A (110) slab of Sc2PdAg in Fm-3m, No. 225 (9.4 Å slab) was studied in AM05, where its calculated bandgap equals 0.00 eV. The (001) surface of In2HfCl2Br4 in C2/m (6.0 Å film) was studied in HSE06, where its calculated bandgap equals 3.74 eV. Within HSE12s, a (100) slab of Mg3Rh2Zn4 in C2/m, No. 12 (4.2 Å slab) is found to have a calculated bandgap of 0.00 eV. A (11-20) slab of VGaO2 in R-3m, No. 166 (5.5 Å slab) was studied in r2SCAN+rVV10, where its calculated bandgap equals 0.00 eV.